DFT results

Crystal  Space group  System  Theory  Defect formation energy at mid-gap [eV]
beta-GaS  P6_3/mmc  S vacancy, optimal growth conditions for forming the defect  r2SCAN+rVV10 with HSE06 band edges  1.59